rev-vdW-DF2 gives a (101)-oriented surface of Ba₃In₂O₆ (space group I4/mmm, tetragonal) (8.2 Å film) an E_vac − E_VBM of 4.73 eV. PBE0@PBE predicts that a (10-10) film of GaP (about 10 Å thick, with As for the outermost P) has an E_vac − E_VBM of 5.48 eV. LDA gives a (010)-oriented surface of Cd₂ZnSTe₂ (space group Imm2, orthorhombic) (8.6 Å film) an E_vac − E_VBM of 5.26 eV. LDA gives W substituting for Mo in a sheet of MoTe2 (1 in 12) an E_vac − E_VBM of 5.14 eV. r²SCAN+rVV10 gives a 2D form of Ge₂SbBiS₅ (space group P3m1, trigonal) (1 layer) (remark: doubtful) an E_vac − E_VBM of 5.89 eV. HSE06@PBE gives the (100) surface of HfSnS4 (space group P21) (6.2 Å film) an E_vac − E_VBM of 7.27 eV. LDA predicts that a (100)-oriented surface of R-manganese dioxide (4.5 Å film) (remark: not the ground state) has an E_vac − E_VBM of 6.53 eV. PBE0@PBE gives a (110) film of InAs (about 9 Å thick, with Sb for the outermost As) an E_vac − E_VBM of 5.12 eV. PW91 predicts that O substituting for F (1-fold site) in a sheet of VF4 (6.25% O) has an E_vac − E_VBM of 7.46 eV. HSE06@PBE predicts that a (010)-oriented surface of monoclinic sodium hydroxide (6.7 Å film) has an E_vac − E_VBM of 5.54 eV. rVV10 predicts that a (010)-oriented surface of ordered Al₀.₅Ga₀.₅As (space group Cm, monoclinic) (17.9 Å film) has an E_vac − E_VBM of 5.14 eV. PBEsol predicts that a (100)-oriented surface of Sr₂ZrTiO₆ (space group I4/m, tetragonal) (11.2 Å film) has an E_vac − E_VBM of 6.18 eV.